Computed values

* unsupported (-101) nanosheet comprising 8 cationic layers of m-HfO2 (P21/c), 1×2 lateral cell, bare surfaces: r²SCAN+rVV10 (remark: not checked against measurements) CN_eff (cation layer 1 from the surface, two-face average) 5.0, CN_eff (cation layer 2 from the surface, two-face average) 6.8, CN_eff (cation layer 3 from the surface, two-face average) 6.7, CN_eff (cation layer 4 from the surface, two-face average) 6.8
* freestanding (100)-oriented Hf0.5Zr0.5O2 thin film 4 cation layers thick, cut from the ferroelectric orthorhombic Pca2_1 phase, P along c, Hf and Zr ordered on alternate planes, F substituted for 2 O per 26 Å² on each face, 2 F per O removed: r²SCAN+rVV10 (remark: not checked against measurements) effective coordination number (ECoN) of cation layer 1 from the positive polar face 6.6, effective coordination number (ECoN) of cation layer 2 from the positive polar face 6.9, effective coordination number (ECoN) of cation layer 3 from the positive polar face 6.8, effective coordination number (ECoN) of cation layer 4 from the positive polar face 6.5
* a free-standing (111) film of 8 cation layers cut from polar orthorhombic (Pca21) ZrO2, polar axis c, with 4 × (O replaced by 2 F) on each face per 46 Å² cell: r²SCAN+rVV10 (remark: not checked against measurements) effective coordination number (ECoN) of cation layer 1 from the positive polar face 6.5, effective coordination number (ECoN) of cation layer 2 from the positive polar face 6.6, effective coordination number (ECoN) of cation layer 3 from the positive polar face 6.6, effective coordination number (ECoN) of cation layer 4 from the positive polar face 6.5, effective coordination number (ECoN) of cation layer 5 from the positive polar face 6.5, effective coordination number (ECoN) of cation layer 6 from the positive polar face 6.4